{"formula": "ThHf3N5 (thorium hafnium nitride)", "sg": "Cmcm", "xc": "r2SCAN", "shear modulus μ [GPa]": 144, "Young's modulus [GPa]": 360}
{"formula": "perovskite CaRhO3", "sg": "Pnma", "xc": "r2SCAN", "shear modulus μ [GPa]": 76, "Young's modulus [GPa]": 201}
{"formula": "Mg3ZnTe4 (magnesium zinc telluride)", "sg": "Pmm2", "xc": "r2SCAN+rVV10", "shear modulus μ [GPa]": 15, "Young's modulus [GPa]": 41}
{"formula": "CrVO4-type VPO4", "xc": "r2SCAN+U+rVV10", "shear modulus μ [GPa]": 70, "Young's modulus [GPa]": 177}
{"formula": "AgCuInGaTe4", "sg": "I-4", "xc": "r2SCAN+rVV10", "shear modulus μ [GPa]": 20, "Young's modulus [GPa]": 52}
{"formula": "LiScSi2O6", "sg": "C2/c", "xc": "r2SCAN", "shear modulus μ [GPa]": 66, "Young's modulus [GPa]": 166}
{"formula": "Th3ScN", "sg": "Pm-3m", "xc": "r2SCAN", "shear modulus μ [GPa]": 48, "Young's modulus [GPa]": 121}
{"formula": "Pb4SnTe5 (lead tin telluride)", "sg": "R-3m", "xc": "r2SCAN+rVV10", "shear modulus μ [GPa]": 28, "Young's modulus [GPa]": 70}
{"formula": "ScPd4In3 intermetallic", "sg": "I4/mmm", "xc": "r2SCAN", "shear modulus μ [GPa]": 41, "Young's modulus [GPa]": 113}
{"formula": "Zn7BeFe4(PO4)8", "sg": "P1", "xc": "r2SCAN+U", "shear modulus μ [GPa]": 35, "Young's modulus [GPa]": 97}
{"formula": "K2ReF8", "sg": "Pnma", "xc": "r2SCAN+rVV10", "shear modulus μ [GPa]": 16, "Young's modulus [GPa]": 41}
{"formula": "Na2LiNi3O6 (sodium lithium nickel oxide)", "sg": "P-1", "xc": "r2SCAN+U+rVV10", "shear modulus μ [GPa]": 82, "Young's modulus [GPa]": 205}